Computed values

At the r2SCAN level, GaMo4B4 (Immm) shows a net magnetization of 0.00 Bohr magnetons per atom.
At the r2SCAN level, the (10-11) surface of RhSn4 (P3121) shows a specific surface energy of 0.64 J m⁻².
At the r²SCAN+U level, Ni2MgO4 (Pmma) shows a ρ_calc of 4.90 g/cm³ and an energy relative to competing phases of 11 meV atom⁻¹.
At the r2SCAN level, AuCaH (Cmcm) shows a volume per atom of 17.2 Å³ per atom.